| Crystal | Theory | Remark | Point-defect segregation energy from bulk TiN (negative if exothermic) [eV] |
|---|---|---|---|
| diffusion of the pair of substitutional O and a vacancy on N sites along the Σ5 (310)[001] symmetric tilt grain boundary in rock-salt TiN | RPBE | not checked against measurements | -0.90 |